Computed values

- amorphous form of InGaZnO<sub>4</sub>, O atom (bonded to 2 In and 1 Ga; 3.11 Å from the defect) at an O vacancy (charge 0; the missing O was bonded to 3 In and 1 Zn; nearest metals Zn at 1.6 Å, In at 2.0 Å, In at 2.3 Å, In at 2.5 Å and Zn at 3.0 Å): DFT (r2SCAN) (remark: such values missed their lab check; a learned potential made the glass) quadrupole coupling C_Q of ¹⁷O 4.53 MHz, field-gradient asymmetry η 0.51